DFT results

Q: What does r²SCAN+rVV10 give for one Ca atom on free-standing monolayer h-BN with a Stone-Wales defect (where it lands from above) (remark: the atom heals the defect)?
A: The QTAIM charge of Ca is 0.81 e, the μ_Ca (Hirshfeld) is 0.59 Bohr magnetons, the total spin magnetic moment is 0.0 Bohr magnetons, the shortest Ca-N distance is 2.50 Å and the shortest Ca-B distance is 2.50 Å.

Q: What does DFT (r2SCAN) give for Ca diffusion via vacancies in cubic ScAl3 [Pm-3m] (substituting for Al, as a complex with a vacant Al site)?
A: The Bader charge of Ca in the lowest-energy configuration is 1.14 e, the local magnetic moment on Ca in the most stable configuration is 0 Bohr magnetons, the relaxation volume Ω_rel of the lowest-energy state is 14.2 Å³, the shortest Ca-Al distance in the lowest-energy state is 2.80 Å and the shortest Ca-Sc distance in the lowest-energy state is 2.85 Å.

Q: What does DFT (r2SCAN) give for Ca substituting for Ni in cubic Ni3Si [Pm-3m]?
A: The q_Bader(Ca) is 1.11 e, the Ca magnetic moment is 0 Bohr magnetons, the relaxation volume ΔV_rel is 15.3 Å³, the minimum Ca-Ni distance is 2.57 Å and the minimum Ca-Si distance is 2.70 Å.